DFT results

Crystal; Symmetry; System; Theory; Remark; Result
Ru; P6_3/mmc; substitutional Ni solute on the Ru site at the (0001) deformation fault (I2); r²SCAN; this method missed its lab check; change in fault energy per 1% of sites, estimated for a dilute random solid solution -12.9 mJ/m²
metathesis reaction Pt(CH2CHCH2)2 + AlCl3 → Pt(CH2CHCH2)Cl + Al(CH2CHCH2)Cl2 in the gas phase; -; -; transition-state theory with Eckart tunneling on PW6B95-D3(BJ)//ωB97X-D3(BJ); "not checked against measurements; in ωB97M-V at 300 °C it's limited by the products' separation, so only an upper bound; overstated, as the saddle lies below the reactants"; "log₁₀ of the second-order rate constant (cm³ molecule⁻¹ s⁻¹) in the infinite-pressure limit at 100 °C -22.7; log₁₀ of the second-order rate constant (cm³ molecule⁻¹ s⁻¹) in the infinite-pressure limit at 200 °C -19.5; log₁₀ of the second-order rate constant (cm³ molecule⁻¹ s⁻¹) in the infinite-pressure limit at 300 °C -17.4; log₁₀ of the second-order rate constant (cm³ molecule⁻¹ s⁻¹) in the infinite-pressure limit at 400 °C -15.9"
the gas-phase dissociative ionization e⁻ + SnF3 → SnF2 + F⁺ + 2 e⁻; -; -; CCSD(T)//ωB97X-D3(BJ); not checked against measurements; thermodynamic threshold (T = 0 K) 19.89 eV
gaseous AlH(SH)⁺; -; singlet, cation of: hydrido(sulfanyl)aluminium; ωB97X-D3(BJ); -; energy of zero-point vibrations 0.423 eV
Sb-doped InGaZnO4 (R3m, 6.25% of Zn sites, 7.7×10²⁰ cm⁻³); -; crystal with Ga and Zn in separate layers, periodic array of neutral dopants, at the undoped r2SCAN lattice, site symmetry m, no spin-orbit coupling; r²SCAN; not checked against measurements; "calculated average position of the impurity-derived gap band with respect to the valence band top 1.28 eV; calculated E_min − E_VBM for the impurity band in the gap 1.05 eV; calculated upper limit of the impurity-induced band of gap states above the valence band maximum (VBM) 1.33 eV; occupancy of the in-gap impurity band 100 %; dopant (Sb) contribution to the in-gap defect band 28 %; contribution of the atoms neighboring Sb to the in-gap impurity band 47 %"
bare (010) surface of NiSi (space group Pnma, b < a and b < c); -; "surface Ni atom (bonded to 4 Si, and to Cl of the adsorbate; 0.1 Å above the adsorbate-free surface's top heavy atom; one of 2 alike) beside reacted MoCl5 (split into Cl4Mo (on Ni and Si) and Cl (on Si)), coverage 0.89 per nm²"; PBEsol ΔSCF on r2SCAN+rVV10 geometries; "its lab check passed, but had no case like this; the thin slab distorts; the surface is metastable, as it has a lower form; other products may be lower"; Ni 2p3/2 core-level shift with respect to the substrate line -0.91 eV
amorphous SiO2 with 4.1 OH per nm²; -; "etch step (*O)2SiF2 + HBr(g) → (*O)SiBrF2 + *OH (HBr breaking the Si-O back bond; once the site has reacted with 1 HF), at the Si that starts bonded to F at 1.57, F at 1.58, O at 1.60 and O at 1.61 Å, whose 1.61 Å bond breaks, 1.45 nm² cell"; transition-state theory on rev-vdW-DF2//r2SCAN+rVV10; "r2SCAN+rVV10 missed its lab check on barriers; one patch of a glass that a learned potential made; one site of one small amorphous model; the surface is metastable, as it has a lower form"; "log10(r/s⁻¹) for barrier crossing per vacant site from the gas at 1 Torr and 25 °C -13.1; log10(r/s⁻¹) for barrier crossing per vacant site from the gas at 1 Torr and 250 °C -6.6; log10(r/s⁻¹) for barrier crossing per vacant site from the gas at 1 Torr and 600 °C -3.1; decadic logarithm of the barrier-crossing rate constant in s⁻¹ from the adsorbed state at 25 °C -9.3; decadic logarithm of the barrier-crossing rate constant in s⁻¹ from the adsorbed state at 250 °C -0.3; decadic logarithm of the barrier-crossing rate constant in s⁻¹ from the adsorbed state at 600 °C 4.5"
clean (0001) facet of Co; -; inhibitor layer of bis(dimethylamino)dimethylsilane (bound by SiMe2(NMe2)2 → SiC6H17N2* + ½ H2), 1.47 nm² cell; r2SCAN+rVV10; "this method missed its lab check on layers' densities and losses; another form might fill its gaps"; coverage at saturation, defined by site exhaustion or by further molecules gaining over 0.5 eV less than the first 0.7 molecules per nm²
4H-SiC; -; substitutional B on the Si site adjacent to an O interstitial defect (B(Si)–O(i)), 4H polytype, charge -1, on the Si site with 4 C at 1.89 to 1.90 Å, atom: O with 1 C at 1.42 Å and 1 B at 1.43 Å, part of the defect; HSE06 ΔSCF on r2SCAN geometries; such values missed their lab check; O 1s BE shift referenced to the oxygen-on-carbon defect with charge +2 -3.07 eV
the gas-phase dissociative electron attachment e⁻ + GaCl2(OSiH3) → GaCl(OSiH3)⁻ + Cl; -; -; ωB97M-V//ωB97X-D3(BJ); not checked against measurements; thermodynamic threshold (T = 0 K) 1.12 eV
gas-phase reaction Rh(cod)Cp → RhCp + cod; -; cod: 1,5-cyclooctadiene; rev-vdW-DF2//PBE0-D3(BJ); not checked against measurements; ΔH_298K of reaction 386.8 kJ/mol
cerium-doped Pca2_1 HfO2 (6.25% of cation sites) with the dopants filling neighbouring cation planes perpendicular to the polar c axis successively; -; stress-free, Hf30Ce2O64 cell, single domain, axis 1 the long one and 3 along the polarization as counted from fluorite; GGA-PBEsol; not checked against measurements; "C44 88 GPa; C55 86 GPa; C66 126 GPa"
clean (110) facet of W; -; "reaction MoCl5 → MoCl4* + Cl* at a full inhibitor layer of N,N-dimethylaniline (bound by PhNMe2 → C8H10N* + ½ H2; 2.0 per nm²), less one molecule per cell,, 1.48 nm² cell, gas at 10 Pa"; transition-state theory on optB88-vdW//r2SCAN+rVV10; "not checked against measurements; with estimated vibrations"; log10 of the rate constant from the adsorbed state in s⁻¹ at 400 °C 11.8
hexagonal La2O3; P-3m1; interstitial Mo; HSE06; "a lower state may be missing; less sure for a partly filled d or f shell; r2SCAN misplaces the host's 4f levels; a charge may not be stable; the host's gap may be too narrow; this method missed its lab check"; "(3+/2+) triple donor level above the valence band 2.99 eV; (3+/2+) triple donor level below the conduction band 2.29 eV; (2+/+) double donor level above the valence band 3.09 eV; (2+/+) double donor level below the conduction band 2.18 eV"
layered hexagonal (held flat) AlN with Mg on 16.7% of the cation sites and Ta on 8.33% of the cation sites; -; clamped to the wurtzite phase's (0001) plane at +2% biaxial strain, one quasi-random Al36Mg8Ta4N48 cell; r2SCAN+rVV10; not checked against measurements; energy referenced to the wurtzite film 181.0 meV per formula unit
the reaction Al(CH3CH(CH3)O)Cl* → Al(CH3CH(CH3)O)* + Cl* on Al-terminated γ-TiAl(110); -; -; RPBE//rev-vdW-DF2; -; activation energy from the adsorbed reactant 0.67 eV